| compound | space group | case | theory | result |
|---|---|---|---|---|
| Pt(111) surface under +1.6% strain | - | - | VASP (RPBE) | d-band centre -1.94 eV; lowest exchange energy with the second layer 0.00 eV; overpotential of oxygen reduction 0.691 V |
| Ba2FeNbO6 (barium iron niobium oxide) | Fm-3m, No. 225 | pair: Fe Nb | a learned potential | cost of the cheapest exchange of two atoms by a learned potential, in cells that it relaxed and DFT didn't 0.32 eV; height of the lowest other order in the smallest cells, or in any if it lies clearly below the crystal, by a learned potential, in cells that it relaxed and DFT didn't 0.0 meV per atom |
| Ba1 Po1 | Fm-3m, No. 225 | - | r2SCAN+rVV10 | magnetic moment 0.00 μB/atom |
| Li2ZrI6 (lithium zirconium iodide) | R-3, No. 148 | - | HSE | theoretical band gap 2.57 eV |
| Ag2WS4 | I-42m | - | HSE | theoretical band gap 2.11 eV |
| Ge2 Sb1 Se1 Ti2 | P4/nmm, No. 129 | - | r²SCAN | volume 17.9 Å³/atom |
| LaIrGe (lanthanum iridium germanide) | P4/nmm, No. 129 | ISPIN = 1 | r2SCAN+rVV10 | volume 21.8 Å³/atom |
| 57 nm grain size Cu–0.185% In with Σ5(310) CSL boundaries | - | - | GGA-PBE | activation energy of the metal in the covered boundary 1.08 eV; segregation energy -0.940 eV |
| F1 Hf1 N1 | P2_1/c, No. 14 | - | GGA-PBEsol | theoretical least direct gap 2.89 eV |
| CeThN2 | R-3m | - | GGA-PBE | theoretical band gap 0.00 eV |
| I2 Te2 Zn3 | I-42d, No. 122 | - | r2SCAN+rVV10 | formation energy -0.59 eV/atom |
| SrCaZnF6 (strontium calcium zinc fluoride) | Cmcm, No. 63 | - | r²SCAN | volume 13.4 Å³/atom |